Formula  System  Method  Remark  Result
hydrogen-passivated silicon (001) 2×1 surface having SB steps without rebonded edge atoms  reaction Ge2H6(g) + H* → GeH3* + GeH4(g) (exchange with a surface group; the molecule's Ge atom gives one of its own H atoms to the leaving group, and takes the surface's) at a surface Si atom at a step's edge, 4.73 nm² cell  RPBE//r2SCAN+rVV10  not checked against measurements  adsorption energy before reaction (negative if bound) 0.23 eV; reaction energy from separated reactants to separated products 0.35 eV; reaction energy to the adsorbed product state, referenced to the separated reactants, before desorption 0.50 eV; desorption energy E_des (gaseous product) -0.15 eV
α-cristobalite SiO2(101) with 4.9 single silanols per nm²  reaction O-SiH2(NEt2)* + NH3 → O-SiH2(NH2)* + HNEt2 (co-reactant's ligand exchange; following O-H* + SiH2(NEt2)2 → O-SiH2(NEt2)* + HNEt2; the grafted Si is bonded to one O of the surface), 1.63 nm² cell  RPBE//r2SCAN+rVV10  not checked against measurements  adsorption energy before reaction (negative if bound) -0.11 eV; reaction energy from separated reactants to separated products -0.36 eV; E_rxn at the most stable site found (separated products vs. separated reactants) -0.45 eV; reaction energy to the adsorbed product state, referenced to the separated reactants, before desorption -0.26 eV; desorption energy E_des (gaseous product) -0.10 eV